{"formula": "O vacancy with Mg in place of Hf beside it near the interface of amorphous HfO2 on amorphous In2O3", "case": "0.6 Å into the amorphous In2O3 from interface 1", "xc": "r2SCAN", "remark": "one site in one model; a metastable level in HSE06; the glass itself may hold the carrier; involves a charge at which the stack's own anions bond to each other; the same calculation in HSE06 missed its lab check", "+2/+1 trap level above the valence band edge of amorphous In2O3 [eV]": 0.73}